Calculated properties

DFT-HSE06 gives I on Se's site in BiRhSe [P213] (remark: further charges may be stable) a (0/1+) charge transition level above the VBM of 0.68 eV and a (0/1+) charge transition level below the CBM of 0.02 eV.

DD-RSH-CAM gives substitutional La on the Ba site (LaBa) in BaAgScSe3 [P2_1/m] a (0/1+) charge transition level above the VBM of 1.72 eV and a (0/1+) charge transition level below the CBM of 0.03 eV.

DFT-HSE06 gives substitutional Li on the C site (LiC) in 4H-SiC (site 2a at 0 0 0.19) (remark: further charges may be stable) a (1-/0) charge transition level above the VBM of 2.19 eV and a (1-/0) charge transition level below the CBM of 0.96 eV.

r²SCAN with HSE06 band edges gives interstitial H (H_{i}) in YMo2SbO9 [C2/c] a (0/1+) charge transition level above the VBM of 2.81 eV, a (0/1+) charge transition level below the CBM of 1.42 eV, a (1-/0) charge transition level above the VBM of 3.20 eV and a (1-/0) charge transition level below the CBM of 1.03 eV.

r²SCAN with HSE06 band edges predicts that an O vacancy (VO) in Ca2Ta2O7 [C2/m] (site 4i at 0.43 0 0.71) has a (1+/2+) charge transition level above the VBM of 2.98 eV, a (1+/2+) charge transition level below the CBM of 3.27 eV, a (0/1+) charge transition level above the VBM of 3.79 eV, a (0/1+) charge transition level below the CBM of 2.46 eV, a (1-/0) charge transition level above the VBM of 5.44 eV and a (1-/0) charge transition level below the CBM of 0.81 eV.

DFT-r2SCAN gives the Be–Li complex (BeGa–LiGa) in wurtzite GaN a (3-/2-) charge transition level above the VBM of 1.53 eV.

r²SCAN with HSE06 band edges predicts that Ca vacancy in Ca2SnO4 [Pbam] (remark: further charges may be stable) has a (2-/1-) charge transition level above the VBM of 1.64 eV and a (2-/1-) charge transition level below the CBM of 2.85 eV.

DFT-HSE06 predicts that substitutional Nb on the Te site (NbTe) in TeSe2 [R-3m] has a (0/1+) charge transition level above the VBM of 0.41 eV and a (0/1+) charge transition level below the CBM of 0.00 eV.

r²SCAN+rVV10 with HSE06 band edges gives a Se antisite on the Pb site (SePb) in rock-salt PbSe [Fm-3m] a (2-/0) charge transition level above the VBM of 0.18 eV and a (2-/0) charge transition level below the CBM of 0.54 eV.

DFT-HSE06 predicts that substitutional O on the As site (OAs) in BaMg5As4 [P-3m1] (site 2d at 1/3 2/3 0.39) has a (0/1+) charge transition level above the VBM of 1.37 eV and a (0/1+) charge transition level below the CBM of 0.02 eV.

DFT-HSE06 gives Si vacancy in Mg2SnSiP4 [I-4] a (1+/2+) charge transition level above the VBM of 0.55 eV, a (1+/2+) charge transition level below the CBM of 1.79 eV, a (0/1+) charge transition level above the VBM of 0.68 eV, a (0/1+) charge transition level below the CBM of 1.66 eV, a (2-/0) charge transition level above the VBM of 1.95 eV and a (2-/0) charge transition level below the CBM of 0.39 eV.

r²SCAN with HSE06 band edges gives a Cu vacancy (VCu) in Cu2ScInO4 [P-3m1] a (1-/0) charge transition level above the VBM of 0.05 eV and a (1-/0) charge transition level below the CBM of 2.06 eV.

DFT-HSE06 gives substitutional Cl on the O site (ClO) in barytocalcite BaCa(CO3)2 (site 2e at 0.64 0.25 0.51) (remark: further charges may be stable) a (0/1+) charge transition level above the VBM of 3.51 eV, a (0/1+) charge transition level below the CBM of 3.21 eV, a (1-/0) charge transition level above the VBM of 3.65 eV and a (1-/0) charge transition level below the CBM of 3.07 eV.

r²SCAN with HSE06 band edges predicts that Ag vacancy in SrAg2SiS4 [I222] (remark: Its formation energy is below zero at every Fermi level, so either the crystal takes up this defect in bulk, or a competing phase that would limit it isn't listed) has a (1-/0) charge transition level above the VBM of 0.04 eV and a (1-/0) charge transition level below the CBM of 1.67 eV.

DFT-HSE06 predicts that the Ge–Zn complex (GeSi–ZnSi) in diamond cubic Si has a (0/1+) charge transition level above the VBM of 0.02 eV, a (0/1+) charge transition level below the CBM of 1.12 eV, a (1-/0) charge transition level above the VBM of 0.32 eV, a (1-/0) charge transition level below the CBM of 0.83 eV, a (2-/1-) charge transition level above the VBM of 0.67 eV and a (2-/1-) charge transition level below the CBM of 0.48 eV.

r²SCAN+rVV10 with HSE06 band edges predicts that interstitial H in Ag2CdSnSe3S [Cm] has a (0/1+) charge transition level above the VBM of 0.81 eV and a (0/1+) charge transition level below the CBM of 0.01 eV.

DD-RSH-CAM predicts that a Sb vacancy (VSb) in Sr2YSbO6 [P2_1/c] (remark: further charges may be stable) has a (2+/3+) charge transition level above the VBM of 2.05 eV, a (2+/3+) charge transition level below the CBM of 5.27 eV, a (1+/2+) charge transition level above the VBM of 2.88 eV, a (1+/2+) charge transition level below the CBM of 4.45 eV, a (1-/1+) charge transition level above the VBM of 2.99 eV and a (1-/1+) charge transition level below the CBM of 4.34 eV.

DFT-HSE06 gives a Zn vacancy (VZn) in leiteite ZnAs2O4 a (2-/1-) charge transition level above the VBM of 1.69 eV and a (2-/1-) charge transition level below the CBM of 3.15 eV.

r²SCAN+rVV10 with HSE06 band edges predicts that a Ba vacancy (VBa) in BaGa2Se4 [Cccm] (remark: further charges may be stable) has a (2-/1-) charge transition level above the VBM of 0.89 eV and a (2-/1-) charge transition level below the CBM of 1.92 eV.

DFT-HSE06 gives the N–H complex (N_{O}–H_{i}) in α-quartz SiO2 [P3_221] a (0/1+) charge transition level above the VBM of 1.19 eV and a (0/1+) charge transition level below the CBM of 6.59 eV.

DFT-HSE06 predicts that substitutional Mg on the Al site (MgAl) in AgCd2AlS4 [I-42m] (remark: further charges may be stable) has a (0/1+) charge transition level above the VBM of 0.08 eV, a (0/1+) charge transition level below the CBM of 2.39 eV, a (1-/0) charge transition level above the VBM of 0.35 eV and a (1-/0) charge transition level below the CBM of 2.12 eV.

DFT-HSE06 gives substitutional N on the O site (NO) in Tb3WO6(BO3) [P6_3] (site 6c at 0.13 0.62 0.22) (remark: further charges may be stable; 4f levels left out) a (2+/3+) charge transition level above the VBM of 0.53 eV, a (2+/3+) charge transition level below the CBM of 4.33 eV, a (1+/2+) charge transition level above the VBM of 1.86 eV, a (1+/2+) charge transition level below the CBM of 3.00 eV, a (1-/1+) charge transition level above the VBM of 1.99 eV and a (1-/1+) charge transition level below the CBM of 2.87 eV.

DD-RSH-CAM predicts that a native Be interstitial (Be_{i}) in MgBeSe2 [I-42d] has a (0/2+) charge transition level above the VBM of 2.99 eV and a (0/2+) charge transition level below the CBM of 1.29 eV.

DFT-HSE06 predicts that substitutional Si on the Al site (SiAl) in La3MgAlS7 [P6_3] has a (1-/1+) charge transition level above the VBM of 3.20 eV and a (1-/1+) charge transition level below the CBM of 0.17 eV.

DFT-HSE06 predicts that substitutional N on the Te site (NTe) in BeTe [F-43m] has a (1-/0) charge transition level above the VBM of 0.13 eV and a (1-/0) charge transition level below the CBM of 2.57 eV.

DFT-HSE06 gives a B vacancy (VB) in Ba2Sc2(B2O5)(BO3)2 [C2/c] (site 8f at 0.05 0.33 0.91) a (1+/2+) charge transition level above the VBM of 0.27 eV, a (1+/2+) charge transition level below the CBM of 5.05 eV, a (0/1+) charge transition level above the VBM of 1.66 eV, a (0/1+) charge transition level below the CBM of 3.66 eV, a (1-/0) charge transition level above the VBM of 2.34 eV and a (1-/0) charge transition level below the CBM of 2.98 eV.

r²SCAN+rVV10 with HSE06 band edges gives substitutional F on the O site (FO) in C15H13ClN2O2S [P-1] (site 2i at 0.43 0.43 0.11) a (0/1+) charge transition level above the VBM of 0.95 eV, a (0/1+) charge transition level below the CBM of 2.11 eV, a (1-/0) charge transition level above the VBM of 3.01 eV and a (1-/0) charge transition level below the CBM of 0.05 eV.

r²SCAN+rVV10 with HSE06 band edges predicts that substitutional La on the Ba site (LaBa) in BaYCuSe3 [Cmcm] (remark: further charges may be stable) has a (0/1+) charge transition level above the VBM of 1.74 eV and a (0/1+) charge transition level below the CBM of 0.04 eV.

r²SCAN+rVV10 with HSE06 band edges predicts that a Be vacancy (VBe) in ZnBeTe2 [Pmn2_1] (remark: further charges may be stable) has a (2-/1-) charge transition level above the VBM of 0.41 eV and a (2-/1-) charge transition level below the CBM of 2.16 eV.

DFT-HSE06 gives a Cl vacancy (VCl) in LiCl·H2O [Cmcm] a (1-/1+) charge transition level above the VBM of 4.53 eV and a (1-/1+) charge transition level below the CBM of 2.41 eV.

r²SCAN with HSE06 band edges predicts that Ge on Be's site in BeGeAs2 [I-42d] (remark: further charges may be stable) has a (1+/2+) charge transition level above the VBM of 1.17 eV, a (1+/2+) charge transition level below the CBM of 0.13 eV, a (0/1+) charge transition level above the VBM of 1.26 eV and a (0/1+) charge transition level below the CBM of 0.03 eV.

DD-RSH-CAM predicts that an O vacancy (VO) in Mg2Al4Si5O18 [Cccm] (site 16m at 0.08 0.06 0.15) has a (0/2+) charge transition level above the VBM of 5.45 eV, a (0/2+) charge transition level below the CBM of 4.43 eV, a (1-/0) charge transition level above the VBM of 9.32 eV and a (1-/0) charge transition level below the CBM of 0.57 eV.